Task: estimate the HISS result for AlZn2SrGe (I4mm).
Answer: mean atomic volume 21 Å^3/atom

Q: What does r²SCAN give for Pb4Zn2Se5Te (P-3m1)?
A: The density is 7.747 g/cc, the average nearest-neighbor distance ⟨d_NN⟩ is 2.948 Å, the lattice parameter a is 4.192 Å, the c is 20.87 Å and the mean distance between the zinc site and the 6 closest atoms is 2.844 Å.

Q: What does r²SCAN give for ZnSr2S2F2 (P-4m2)?
A: The electron effective mass is 0.35 m0.

Q: What does PBEsol+D3 give for Ga2Al3PAs4 (Imm2) (at 0.5 gigapascals)?
A: The mean atomic volume is 22 Å^3/atom.

Task: estimate the PET-MAD-S 1.6 (machine-learned potential) result for NbNS (Immm).
Answer: incompressibility 137 GPa

Task: estimate the rMS-RPBEl result for Ga2CuLiSe3S (P1).
Answer: electron effective mass 0.18 m0

Q: What does r²SCAN give for MoNa2OBr5 (I4mm) (remark: not the ground state; doubtful: it relaxed to a cell whose proportions differ from the given one's by over 8%)?
A: The min. optical phonon freq. at Γ (imag. as negative) is -44.64 cm^-1.

Q: What does SevenNet-l3i5 (machine-learned potential) give for V2TiC2 (Immm)?
A: The min. optical phonon freq. at Γ (imag. as negative) is 181.0 cm^-1.

Task: estimate the r²SCAN+SOC result for LaRhAs (I41md) (-2.25% biaxial strain in the (001) plane).
Answer: average DOS within approximately ±0.2 eV of the Fermi level 0.481 states/eV per atom, energy relative to the unstrained structure 7.730 meV atom⁻¹ and avg. in-plane stress (+ = tension) -2.466 GPa

Task: estimate the HSE result for MgCs2GeCl6 (Fm-3m) (in the Cs2CdGeCl6 lattice).
Answer: average nearest-neighbor distance ⟨d_NN⟩ 2.828 Å and mean distance between the magnesium site and the 6 closest atoms 2.578 Å

Q: What does GGA-PBEsol give for InScN2 (R-3m) (at 2 gigapascals)?
A: The mean atomic volume is 12 Å^3/atom.

Task: estimate the r²SCAN result for AlGaB2N4 (Amm2) ((001)-plane biaxial strain: -2.25%, cell clamped out of plane).
Answer: energy relative to the unstrained structure 17.44 meV atom⁻¹ and avg. in-plane stress (+ = tension) -15.15 GPa

Q: What does GGA-PBEsol give for In2Au3Ti (P4/mmm)?
A: The min. optical phonon freq. at Γ (imag. as negative) is 34.07 cm^-1.

Q: What does r²SCAN+D3(BJ) give for CaMnAs (P4/nmm) (on the lattice of BaMnAs) (remark: doubtful: it relaxed to a cell whose proportions differ from the given one's by over 8%)?
A: The average DOS within approximately ±0.2 eV of the Fermi level is 0.236 states/eV per atom, the DOS spin polarization near E_F is -53.82 % and the maximum spin magnetic moment on a single atom is 4.165 μB.

Q: What does GGA-PBEsol give for TiCu3Ga4 (P4/mmm)?
A: The incompressibility is 125 GPa.

Q: What does SCAN give for Pb2Pt (Fm-3m)?
A: The mean atomic volume is 25 Å^3/atom.

Task: estimate the HISS result for Ga2AlAu3O6 (C2/m) (remark: doubtful).
Answer: hole effective mass (harmonic mean over directions) 0.342 m0

Task: estimate the r²SCAN result for TaV2 (P-3m1).
Answer: average DOS within approximately ±0.2 eV of the Fermi level 1.558 states/eV per atom, mean Fermi speed 2.946 10⁵ m/s, intraband plasma frequency ω_p (isotropic average) 6.216 eV, in-plane Drude plasma frequency 5.951 eV, ħω_p,c 6.713 eV and orientationally averaged ρλ figure of merit 5.021 10⁻¹⁶ Ω m²

Q: What does PBEsol+SOC give for Zn2AgSc (F-43m)?
A: The average DOS within approximately ±0.2 eV of the Fermi level is 0.403 states/eV per atom and the mean Fermi speed is 5.882 10⁵ m/s.

Task: estimate the r²SCAN result for Si2SnGe (Cc) (-1% uniaxial deformation along [001]).
Answer: energy relative to the unstrained structure 0.984 meV atom⁻¹ and σ (uniaxial, tension positive) -1.315 GPa

Task: estimate the GGA-PBEsol result for Zn4LuCa (F-43m).
Answer: min. optical phonon freq. at Γ (imag. as negative) 105.1 cm^-1, electron-phonon mass enhancement parameter λ 0.361 and electron mean free path at 300 K 7.571 nm

Q: What does PET-OMat-S (machine-learned potential) give for AlZnPTe (R3m)?
A: The min. optical phonon freq. at Γ (imag. as negative) is 61.89 cm^-1, the average lattice thermal conductivity at 300 K is 16.15 W/mK, the κ_lat ⊥ c at 300 K is 17.69 W/mK, the c-axis lattice thermal conductivity at 300 K is 13.06 W/mK and the average κ_L at 300 K (isotopically pure) is 16.98 W/mK.

Q: What does HSE give for Al3GaAsSb3 (P3m1) (-1.2% uniaxial deformation along [0001])?
A: The mean atomic volume is 28 Å^3/atom.

Q: What does MACE-MPA-0 (machine-learned potential) give for SnMgCa2N (P4/mmm)?
A: The arithmetic mean of the Voigt and Reuss shear moduli is 34.45 GPa, the isotropic Young's modulus in the Voigt–Reuss–Hill (VRH) scheme is 84.10 GPa, the second-order elastic constant C11 is 85.84 GPa, the second-order elastic constant C12 is 17.38 GPa, the second-order elastic constant C13 is 38.40 GPa and the second-order elastic constant C33 is 100.0 GPa.